Calculated properties

Compound	Space group	System	Method	Remark	Result
Ga2AlAsSe3	Cm	-	PBEsol	-	electron effective mass m* 0.10 mₑ
Hf2NiAsP	No. 194	-	PBEsol	-	volume per atom 15.9 Å3/atom
Ru3PdAl4	Pmmm	neutral Pd-on-Al antisite (next to 6 Al, 2 Pd and 6 Ru), 32-atom cell, from the pure elements	TM	doubtful: it includes the strain energy of another functional's geometry	defect formation energy 2.29 eV
ScCuOS	No. 166	-	LDA	doubtful: it includes the strain energy of another functional's geometry	heat of formation -2.18 eV per atom